Calculated properties

compound  symmetry  theory  phonon energy at 50% accumulation of the 77 K electrical resistivity [meV]
Hf2Zr2C3  C2/m, no. 12  DFT (r2SCAN)  18
hexagonal hafnium diboride  -  PBEsol with spin–orbit coupling  21
HoAu2In  Fm-3m  DFT (r2SCAN)  4.9
Pr2MoC2  P4_2/mnm, no. 136  DFT (r2SCAN)  14
TbCuSb2  P4/nmm, no. 129  DFT (r2SCAN)  11
SrYPt2As2  P6_3/mmc, no. 194  PBEsol with spin–orbit coupling  8.9
NiPtSi2  P2_1/m, no. 11  DFT (r2SCAN)  14
Sr2AgAl3  Cm, no. 8  DFT (r2SCAN)  12
dihafnium sulfide (Hf2S)  P6_3/mmc, no. 194  PBEsol with spin–orbit coupling  12
LaNi2AsN  Cmcm  DFT (r2SCAN)  16
ZrCuSn2  P4/nmm, no. 129  DFT (r2SCAN)  10
ErPdIn  P-62m, no. 189  DFT (r2SCAN)  9.2
HfRuIrIn  F-43m  DFT (r2SCAN)  15
tantalum disilicide (TaSi2)  I4/mmm, no. 139  DFT (r2SCAN)  18
La3Mg2Ag3In  Amm2  DFT (r2SCAN)  7.6
TaFeP  Pnma, no. 62  PBEsol with spin–orbit coupling  16
C40 tantalum digermanide  -  PBEsol with spin–orbit coupling  14
Ba3Al2Ge2  Immm, no. 71  DFT (r2SCAN)  11
YHf2N3  P-3m1  DFT (r2SCAN)  17
Zr3TiN4  R-3m, no. 166  DFT (r2SCAN)  20
η-carbide-type Ti3Zn3O  -  DFT (r2SCAN)  18
Nd2Zn17  R-3m, no. 166  DFT (r2SCAN)  13
HfGe  Fm-3m, no. 225  DFT (r2SCAN)  10
Li2PtIn  F-43m  PBEsol with spin–orbit coupling  6.2